1. clean β-Ga2O3(010) slab, surface Ga atom (bonded to 3 O, and to O of the adsorbate; 0.1 Å below the adsorbate-free surface's top heavy atom) beside the adsorbed product of the step H2O → OH* + H* (H2O dissociates at a bond to H), coverage 0.73 × 10¹⁴ cm⁻²: HSE06 ΔSCF on r2SCAN+rVV10 geometries (remark: its lab check passed, but had no case like this; the surface is metastable, as it has a lower form; its calibration, in a metal, may not carry over; the product may have lower forms) Ga 2p3/2 binding energy (referenced to the vacuum level of the adsorbate-free surface, calibrated to one measured line) 1123.98 eV
2. bare GaN (10-10) substrate, surface Ga atom (bonded to 3 N, and to Cl of the adsorbate; level with the adsorbate-free surface's top heavy atom; one of 2 alike) beside intact adsorbed ZrCl4, coverage 1.01 × 10¹⁴ cm⁻²: HSE06 ΔSCF on r2SCAN+rVV10 geometries (remark: its lab check passed, but had no case like this; its calibration, in a metal, may not carry over) Ga 2p3/2 binding energy (referenced to the vacuum level of the adsorbate-free surface, calibrated to one measured line) 1121.94 eV